DFT results

* As1 Lu1 Pd1 (#157), nickel incorporated on the palladium sublattice, substituted fraction x = 1/9: HSE06 hybrid DFT computed gap between the highest occupied and lowest unoccupied levels 0.072 eV
* Al1 Hf1 Nb1 O6 (#102), neutral niobium vacancy, supercell of 36 atoms: r2SCAN meta-GGA computed gap between the highest occupied and lowest unoccupied levels 0.500 eV
* Ge19 Ru12 Si1 Y8 (#5): AM05 computed gap between the highest occupied and lowest unoccupied levels 0.000 eV
* Ga2 In3 N8 Sc3 (#10), neutral scandium vacancy (site 2 of 2), supercell of 32 atoms: HSE06 hybrid DFT computed gap between the highest occupied and lowest unoccupied levels 0.000 eV, net magnetic moment of the simulation cell (spin only) 3 μB, highest spin moment of any atom 0.328 μB
* B1 Be2 F1 O3 (#167), hydrogen incorporated on the oxygen sublattice, substituted fraction x = 1/18: DSH computed gap between the highest occupied and lowest unoccupied levels 4.666 eV, net magnetic moment of the simulation cell (spin only) 1 μB, highest spin moment of any atom 0.040 μB
* ordered Ge0.125Si0.875 (#13), neutral silicon vacancy (site 2 of 4), supercell of 32 atoms: r2SCAN meta-GGA computed gap between the highest occupied and lowest unoccupied levels 0.000 eV
* Al3 As5 B2 (#160), neutral boron vacancy (site 2 of 2), supercell of 70 atoms: HSE06 hybrid DFT computed gap between the highest occupied and lowest unoccupied levels 0.000 eV
* Na4FeO3 (Cc), neutral Fe interstitial, 48-atom cell: HSE06 hybrid DFT computed gap between the highest occupied and lowest unoccupied levels 0.547 eV, net magnetic moment of the simulation cell (spin only) 26 μB, highest spin moment of any atom 3.552 μB
* Ba1 O6 V2 (#12), neutral vanadium vacancy, supercell of 27 atoms: HSE06 hybrid DFT computed gap between the highest occupied and lowest unoccupied levels 0.622 eV, net magnetic moment of the simulation cell (spin only) 1 μB, highest spin moment of any atom 0.660 μB
* Hg2 Se1 Te3 Zn2 (#115), indium incorporated on the zinc sublattice, substituted fraction x = 1/8: r2SCAN meta-GGA computed gap between the highest occupied and lowest unoccupied levels 0.000 eV
* CuAu-ordered CuInS2 (#115), phosphorus incorporated on the sulfur sublattice, substituted fraction x = 1/16: DFT-LDA computed gap between the highest occupied and lowest unoccupied levels 0.000 eV
* In3 N1 P2 (#156), neutral indium vacancy (next to 1 N), biaxially strained by +0.8% in the (0001) plane ({111} in cubic notation), cell of 24 atoms: HSE03 (remark: doubtful: the moment doesn't fit the electron count, so bands are partly filled on this k-mesh) computed gap between the highest occupied and lowest unoccupied levels 0.000 eV, net magnetic moment of the simulation cell (spin only) 1.998 μB, highest spin moment of any atom 0.644 μB